Task: estimate the r2SCAN+D4 result for monoclinic Ag3InGa2O6 in #12 (remark: doubtful).
Answer: mean high-frequency relative permittivity 5.448 and mean long-wavelength refractive index 2.334

Task: estimate the DFT-r2SCAN result for In2P2S2Te5Se in P1 (remark: doubtful).
Answer: mean high-frequency relative permittivity 8.150 and mean long-wavelength refractive index 2.855

Task: estimate the DFT-PBEsol result for tetragonal NaBeAs in #129.
Answer: mean high-frequency relative permittivity 8.415 and mean long-wavelength refractive index 2.901

Q: What does DFT-PBEsol give for monoclinic Pb2SnCdSe4 in #6 (constrained to the Pb2SnZnSe4 lattice) (remark: doubtful)?
A: The mean high-frequency relative permittivity is 11.17 and the mean long-wavelength refractive index is 3.342.

Q: What does DFT-r2SCAN give for cubic Ba3AsBr3 in #221 (remark: doubtful)?
A: The mean high-frequency relative permittivity is 4.501 and the mean long-wavelength refractive index is 2.122.

Task: estimate the r2SCAN+D4 result for CsInSe in C2/m.
Answer: mean high-frequency relative permittivity 4.949 and mean long-wavelength refractive index 2.224

Task: estimate the DFT-r2SCAN result for KNaCdTe2 in I-4m2.
Answer: mean high-frequency relative permittivity 5.461 and mean long-wavelength refractive index 2.337

Task: estimate the DFT-r2SCAN result for Mg2ZnCd3O6 in P1 (remark: doubtful).
Answer: mean high-frequency relative permittivity 4.316 and mean long-wavelength refractive index 2.078